MgBe2P2 (P-3m1), electrons | r²SCAN with spin–orbit coupling | maximum PF/τ at 900 K with a Seebeck coefficient of at least 100 μV/K in magnitude: 27 ×10¹⁰ W/(m K² s)
barium bismuth sulfide (Ba₂Bi₂S₅) (C2/m), CB electrons | r²SCAN with spin–orbit coupling (remark: The undoped crystal's own electrons and holes change the coefficient by 10 μV/K or more up to 10¹⁸ per cm³ at 900 K, and the second set's often at heavier doping and lower temperature too. Those values hang on the gap, and on giving electrons and holes the same relaxation time. r2SCAN usually makes a gap too narrow. HSE06 gives these bands a gap of 1.28 eV) | maximum power factor divided by relaxation time at 300 K: 14 ×10¹⁰ W/(m K² s) | maximum power factor divided by relaxation time at 600 K: 28 ×10¹⁰ W/(m K² s) | maximum power factor divided by relaxation time at 900 K: 38 ×10¹⁰ W/(m K² s)